Simulation summary

| Compound | System | Functional | Work function Φ [eV] |
|---|---|---|---|
| Pd2AgSb | slab cut parallel to the (110) plane, slab thickness of about 9 Å, indexed in the ordered cell, Ag atoms nearest the surface replaced with Li | BLYP | 3.69 |